- Hf36Ni [P-3m1], no spin: r2SCAN energy of formation 0.04 eV per atom
- SrGaAlTe4 [P4/nbm], (100) surface: r2SCAN+rVV10 ionization potential 5.77 eV
- triclinic Sr7ZnZr8(BO3)16 [P1, no. 1], NM calculation: r2SCAN0 calculated band gap 7.26 eV
- cubic GdPb3 (1 1 1) [Pm-3m, no. 221]: r2SCAN (remark: on (111), O next to Gd, H to Gd and Pb) barrier to splitting adsorbed H2O in r2SCAN 1.00 eV, barrier to splitting gaseous H2O in r2SCAN 0.20 eV, energy of H2O's fragments side by side in r2SCAN -0.40 eV, transition-state energy for splitting H2O in r2SCAN 0.201 eV
- beta-calcium tetraborate: HSE06 calculated least direct gap 8.93 eV
- orthorhombic Y2TiN [Immm, no. 71], NM calculation: r2SCAN density 4.73 g/cm³, cohesive energy 5.37 eV/atom, states at Fermi level 0.672 per eV per atom
- monoclinic Zn8PdSc15O32 [C2/m, no. 12]: r2SCAN bulk modulus 165 GPa
- tetragonal Ba16Hf7MoO32 [P4/mmm, no. 123]: PBE0 (remark: the magnetic order is undecided) net moment 0.04 μB per atom
- tetragonal ordered RhIn0.2Ga0.8 [P4/mmm, no. 123]: r2SCAN net moment 0.00 μB per atom
- Ca2TiO4 [P4122], (110) surface: r2SCAN adsorption energy of H2O by r2SCAN -1.37 eV
- rhombohedral Rb3CuSe2 (10-10) [R-3c, no. 167]: r2SCAN+rVV10 surface energy 0.37 J/m²
- rhombohedral Mg7Ag12Ga (11-20) [R3m, no. 160]: r2SCAN adsorption energy of H2O by r2SCAN -0.75 eV, adsorption energy of NH3 by r2SCAN -0.98 eV, adsorption energy of H2O less that of NH3 by r2SCAN 0.231 eV
- Hf2TlC [P63/mmc]: r2SCAN volume 17.8 Å³ per atom
- trigonal Zr2CH [P3m1, no. 156]: r2SCAN shear modulus 88 GPa, Young's modulus 222 GPa
- orthorhombic SbAsSe3 [Pnma, no. 62]: HSE06 calculated band gap 1.55 eV
- tetragonal Sc5Ir4Si10 (1 0 0) [P4/mbm, no. 127]: r2SCAN surface energy 1.78 J/m²